Task: estimate the r²SCAN+U result for CuAg$_{2}$SrF$_{6}$ (space group P2$_{1}$/c, No. 14).
Answer: Cu local moment 0.81 μ_B

Q: What does r²SCAN+rVV10 give for Au2TiTe3 (space group C2/m)?
A: The atomic volume is 25.5 Å³/atom.